[r²SCAN] Li6 Sb3 Y1 (Immm): formation enthalpy = -0.83 eV per atom
[r2SCAN+rVV10] Cl2 Mn3 O2 (R3̄m): crystal density = 4.28 g/cm3, E_coh per atom = 4.39 eV per atom
[GGA-PBE] Cl4 Cs2 Cu1 Na1 (Fddd): net magnetic moment μ = 0.00 μ_B/atom
[r2SCAN+rVV10] NaLaHf2O6 (Fm-3m): calculated band-gap energy = 3.30 eV
[a learned potential, harmonic, on a structure that the potential relaxed and DFT didn't] F4 Li2 Mn1 (Aea2): frequency of the softest zone-centre optic mode with a machine-learning interatomic potential (negative when imaginary) = 48 cm-1, highest zone-centre mode wavenumber from an ML force field neglecting LO/TO splitting = 563 cm-1, MLIP-predicted frequency of the softest cell-doubling mode (negative for an unstable mode) = 67 cm-1, frequency of the most unstable phonon mode with a machine-learned interatomic potential (negative, or 0 if all modes are stable) = 0 cm-1, highest phonon wavenumber calculated with a machine-learning force field = 638 cm-1, average phonon frequency from a machine-learning interatomic potential = 307 cm-1
[GGA-PBE] As1 Ba1 Na1 (P6₃/mmc): net magnetic moment μ = 0.00 μ_B/atom
[r2SCAN+D4] AcTeBr (Pnma): energy change ΔE on giving off solid Br = 2.94 eV per atom, mass fraction released as Br in the first step = 18.4 %
[HSEsol] Cu3 Na3 P2 (R3̄m): volume per atom = 18.3 Å^3/atom
[r²SCAN] Cu2VO4 (I41/amd), no spin: formation enthalpy = -1.57 eV per atom
[r2SCAN+U] Al2 Cr1 Fe1 O6 (Pc): maximum local magnetic moment = 3.91 Bohr magnetons, μ0M = 0.00 T, energy of the lowest non-ferromagnetic order relative to the ferromagnetic state = -68 meV per magnetic atom
[r2SCAN+rVV10] Au3 Ba1 K1 Sb2 (R3̄m), without spin polarization: shear modulus = 11 GPa, elastic modulus (E) = 30 GPa
[r2SCAN+U] K2 Mn1 O7 V2 (R3̄m): formation enthalpy = -2.36 eV per atom
[r²SCAN] Ti4TcSi3 (I4/mcm): volume per atom = 14.7 Å^3/atom
[r²SCAN] Co1 Fe3 Zr2 (R3̄m): formation enthalpy = -0.20 eV per atom
[r²SCAN] Cs1 F6 Rb1 Zr1 (R3): crystal density = 3.30 g/cm3, energy above the lowest-energy combination of other phases = 41 meV/atom, E_coh per atom = 5.02 eV per atom
[r2SCAN+rVV10] PtS2 (Pbca): net magnetic moment μ = 0.00 μ_B/atom